{"compound": "low-density amorphous InGaZnO₄ (5.24 g/cm³)", "system": "O atom (bonded to 1 In and 3 Zn; 3.64 Å from the defect) at interstitial H (charge -1; as H on metal; nearest metals Zn at 1.6 Å, Zn at 1.8 Å, Zn at 3.3 Å, Ga at 3.4 Å and Ga at 3.7 Å)", "method": "r²SCAN", "remark": "such values missed their lab check; a learned potential made the glass; usually not the lowest form at this charge", "nuclear quadrupole coupling constant C_Q of ¹⁷O [MHz]": 2.73, "asymmetry parameter η of the electric field gradient tensor": 0.36}